Calculated properties

| Crystal | Case | Functional | Remark | Transition level below conduction band (0/-1) [eV] | Transition level below conduction band (-1/-2) [eV] | Transition level above valence band (0/-1) [eV] | Transition level above valence band (-1/-2) [eV] |
|---|---|---|---|---|---|---|---|
| oxygen interstitial in a-InGaZnO<sub>4</sub> | at a site where it rests at charge 0 as a peroxide ion, with O bonded to Ga at 1.86 Å, and O bonded to Zn at 2.01 Å, In at 2.15 Å | r²SCAN | a learned potential made the glass; not checked against measurements, and a related check on crystals missed; a single hole may be bound too weakly; one site in one model | 0.55 | 1.04 | 0.90 | 0.41 |